First-principles data

compound	symmetry	case	functional	Au–neighbour distance averaged over the 8 closest atoms [Å]	Pd–neighbour distance averaged over the 8 closest atoms [Å]
Sn₄Cu₂AuPd	#10	1:1 superlattice	PBE	2.829	2.783